* V_O near the interface of m-ZrO₂ (001) over amorphous SiO₂, 5.9 Å into the monoclinic ZrO2 from interface 2, at a site bonded to 3 Zr: DFT (r2SCAN) (remark: one site in one model; shallow levels aren't counted) stable charge q for EF at the VBM of monoclinic ZrO₂ 2 e, stable charge with the Fermi level at the CBM of monoclinic ZrO₂ 0.00 e